Simulation summary

* (0001)-oriented β-Si3N4 with 6.0 NH2 and 6.0 NH surface species per nm², band of the C-H stretch of CH3 bonded to N (the 2nd highest in wavenumber of 3 such; one mode per cell) at the reacting site after the step N-H* + HfCp(NMe2)3 → N-Hf(C5H5)(NMe2)2* + HNMe2, lateral cell size 1.5 nm²: PBEsol (remark: the product may have lower forms) mean length of the stretching bonds 1.103 Å
* bare buckled-dimer Ge(100)-p(2×2) surface, band of the Hf-Cl stretch of Cl bonded to Ge and Hf (one mode per cell) at the reacting site after the step HfCl4 → HfCl3* + Cl*, lateral cell size 1.3 nm²: rev-vdW-DF2 (remark: the product may have lower forms) mean length of the stretching bonds 2.442 Å
* NH2/H-terminated Si(100)-(2×1) (one of each per dimer, all NH2 on the same side of the dimer row), band of the Si-N stretch of NH2 bonded to Si (mixed with the motion of the slab's own bonds; 4 modes per cell), lateral cell size 1.2 nm²: rev-vdW-DF2 mean length of the stretching bonds 1.758 Å
* amorphous Al2O3 with 7.2 OH per nm², band of the symmetric Al-O stretch of OH bonded to two Al (mixed with the skeletal bend at Al bonded to five O; one mode per cell), 1.1 nm² cell: rev-vdW-DF2 (remark: one small patch, and a learned potential made the glass) mean length of the stretching bonds 1.846 Å
* amorphous SiO2 with a surface OH density of 4.1 nm⁻², band of the O-H stretch of hydrogen-bonded OH bonded to Si (the lower in wavenumber of 2 such; one mode per cell) at the reacting site after the step O-H* + SiH3(NiPr2) → O-SiH3* + HNiPr2, lateral cell size 1.5 nm²: rev-vdW-DF2 (remark: one small patch, and a learned potential made the glass; the product may have lower forms) mean length of the stretching bonds 0.992 Å
* hydroxylated monoclinic HfO2(-111), with 2.3 terminal OH and 2.3 bridging OH per nm², band of the C-F stretch of CF bonded to C and two F (mixed with the skeletal bend at C bonded to C and three F; one mode per cell) at the reacting site after the step OH* + CF3COOH → O2CCF3* + H2O, 1.3 nm² cell: PBEsol (remark: the product may have lower forms) mean length of the stretching bonds 1.341 Å